Calculated properties

With DFT-PBEsol, we obtain for Co on the Al site at the coincidence interface between RhAl(110) and O-terminated α-quartz SiO2(0001) (one impurity atom per 1.25 nm², near-coincidence match of 10:6 surface cells, in-plane rotation 0°, misfit accommodated by straining SiO2 0.9% and -1.1%) (remark: not checked against measurements; an idealized interface, with no sites tried inside the SiO2; the partner has distorted) a minimum segregation energy over all sites, relative to a substitutional site in bulk RhAl (negative if bound) of 0.43 eV.
Calculations on Rh-substituting Zr at the [001] symmetric tilt Σ5 (310) grain boundary in CsCl-type RhAl (solute concentration at the boundary of 1 atom/0.84 nm²) with DFT-r2SCAN (remark: not checked against measurements) yield a minimum segregation energy over all sites, relative to a substitutional site in bulk RhAl (negative if bound) of -2.74 eV.